- NaMg4Sn2 [P42/mnm], (100)-oriented surface: r²SCAN E_vac − EF 3.07 eV